compound & symmetry & case & functional & remark & configurational energy relative to the ordered Cm structure containing 44% unlike pairs [meV atom⁻¹] \\
\hline
GaAl$_{2}$N$_{3}$ & Cm & Cm ordering, 39% unlike pairs & MS2 & doubtful: it includes the strain energy of another functional's geometry & -0.117 \\
ordered CdS$_{0.5}$Se$_{0.5}$ & Cm & Cm ordering, 56% unlike pairs & DFT-r2SCAN & - & -1.676 \\
InGa$_{2}$Sb$_{3}$ & Cm & - & DFT-PBEsol & - & 1.614 \\
CdZn2Te3 & Cm & Cm order with 39% unlike pairs & Stillinger-Weber (force field) & - & 0.039 \\
ordered Al$_{0.5}$Ga$_{0.5}$As & Cm & Cm ordering, 56% unlike pairs & DFT-PBEsol & - & 0.525 \\
Ga3PAs2 & Cm & Cm order with 50% unlike pairs & DFT-PBE & doubtful: it includes the strain energy of another functional's geometry & -1.513 \\
Ga$_{2}$AlAs$_{3}$ & Cm & Cm ordering, 50% unlike pairs & DFT-PBEsol & doubtful: it includes the strain energy of another functional's geometry & 0.365 \\
SnSi$_{2}$Ge$_{3}$ & Cm & Cm ordering, 50% unlike pairs & PET-MAD-S 1.6 (machine-learned potential) & - & -12.21 \\
ordered AlAs$_{0.5}$Sb$_{0.5}$ & Cm & Cm ordering, 50% unlike pairs & DFT-r2SCAN & doubtful: it includes the strain energy of another functional's geometry & 4.451 \\
MgZn$_{2}$O$_{3}$ & Cm & Cm ordering, 39% unlike pairs & rVV10 & doubtful: it includes the strain energy of another functional's geometry & 0.672 \\